compound, space group, case, method, remark, result
molybdenum mononitride, P63/mmc, "neutral missing N atom, simulation box of 32 atoms", DFT-LDA, -, electronic density of states near the Fermi level (within about 0.4 eV) 0.429 states/eV per atom
Ag2CdO4, I41/a, -, DFT (PBEsol), -, calculated energy gap 0.9 eV
MgY2GeO6, R-3, "neutral antisite Ge on the Mg sublattice, 40-atom cell, μ_i = μ_i(pure element)", HSE06 hybrid DFT, doubtful: it includes the strain energy of another functional's geometry, energy of formation 5.7 eV
CsTiTe2, C2/c, -, HSE06 hybrid DFT, -, unit-cell edge length a 8.423 angstrom; length of lattice vector b 13.84 angstrom; unit-cell edge length c 6.425 angstrom; ρ 4.180 g/cc; mean nearest-neighbour distance 3.001 angstrom; cell angle beta (conventional cell) 112.3 °
hexagonal La2O2S, P-3m1, "(11-20) surface, 8.0 Å film", DFT (PBEsol), -, surface formation energy 1.0 J/m2
Co2Pd(10-10) surface, P-62m, 11.7 Å thick film, HSEsol, -, E_vac − E_F 4.4 eV
YCuSi3(110) surface, P2/m, 8.4 Å thick film, OFR2, -, E_vac − E_F 3.9 eV
Ta5WMo6, Immm, -, PET-OMat-S (machine-learned potential), -, E_f -0.2 eV per atom